When a Cl atom (in Cl3Ti; bonded to Ti) of the adsorbed product of the step O-H* + TiCl4 → O-TiCl3* + HCl on hydroxylated hexagonal La$_2$O$_3$(0001) (10.0 OH/nm²) (adsorption density 0.83 nm⁻²) is calculated with r²SCAN+rVV10 (remark: one of several forms of this termination; the surface is metastable, as it has a lower form; the product may have lower forms), the r(Cl-Ti) is 2.37 Å and the vertical position with respect to the top non-H surface atom prior to adsorption is 2.6 Å.